Simulation summary

According to r2SCAN+rVV10, the reaction [C5H7O2]* + Hf(MeCp)2Me2 → Me* + [C5H7O2]Hf(MeCp)2Me* (Hf(MeCp)2Me2 = dimethylbis(methylcyclopentadienyl)hafnium) at a full inhibitor layer of acetylacetone (enol) (bound by Hacac + OH* → C5H7O2* + H2O; 3.3 per nm²), less one molecule per cell, on amorphous HfO2 surface with an OH density of 6.7 nm⁻² (1.19 nm² periodic slab model) (remark: not checked against measurements; an unconfirmed saddle; one patch of a glass that a learned potential made) has an energy of the transition state with respect to the separated reactants of 1.41 eV and a ΔE‡ (from the adsorbed state) of 2.10 eV.